Simulation summary

Crystal & Case & Method & Remark & Total ionization cross section at an incident electron energy of 10 eV [Å²] & Total ionization cross section at an incident electron energy of 12 eV [Å²] & Total ionization cross section at an incident electron energy of 15 eV [Å²] & Total ionization cross section at an incident electron energy of 20 eV [Å²] & Total ionization cross section at an incident electron energy of 30 eV [Å²] & Total ionization cross section at an incident electron energy of 50 eV [Å²] \\
\hline
gaseous Sn(OH)2 & name: dihydroxotin & binary-encounter-Bethe (BEB) theory on G0W0 levels//ωB97X-D3(BJ) & not checked against measurements & 0.00990 & 0.357 & 1.42 & 3.21 & 5.61 & 7.62 \\
gaseous GeH2(vinyl) & name: dihydrido(vinyl)germanium & binary-encounter-Bethe (BEB) theory on G0W0 levels//ωB97X-D3(BJ) & not checked against measurements & 0.335 & 0.849 & 2.25 & 4.57 & 7.70 & 9.76 \\